Computed values

crystal, symmetry, system, method, remark, result
hexagonal MoNbTe4, "P-6m2, no. 187", "neutral Te vacancy defect (v_Te) (next to 3 Nb), 24-site supercell", DFT (LDA), -, DOS near EF (about ±0.4 eV) 0.281 states/eV per atom
orthorhombic TiTaAl4, "Amm2, no. 38", "(010) surface plane, 7.8 Å thin film", DFT-PBEsol, -, DOS near EF (about ±0.2 eV) 0.510 states/eV per atom
In4AlGa3S2Se6, P3m1, -, PBE+D3(BJ), -, direction-averaged hole mass mh (harmonic mean) 0.231 mₑ
orthorhombic HfTi7N4, "Amm2, no. 38", "S at the N position (S_N) (site 1 of 3), site fraction 1/8", DFT-r2SCAN, -, ΔE_sub 1.81 eV
tetragonal Ag2InGaTe4, "I-4, no. 82", "Sn at the Ga position (Sn_Ga), site fraction 1/5", r²SCAN+D3(BJ), doubtful: it includes the strain energy of another functional's geometry, ΔE_sub 1.16 eV
3R-AgInO2, -, "Pb at the In position (Pb_In), site fraction 1/7", r²SCAN+rVV10, -, ΔE_sub 2.50 eV
monoclinic Pb3Cd2Se5, "C2/m, no. 12", "(010) surface plane, 9.0 Å thin film", DFT-r2SCAN, -, "computed direct gap Eg,dir 1.435 eV"
orthorhombic TiIrO4, "Cmmm, no. 65", "(100) surface plane, 12.7 Å thin film", rev-vdW-DF2, -, DOS near EF (about ±0.2 eV) 0.459 states/eV per atom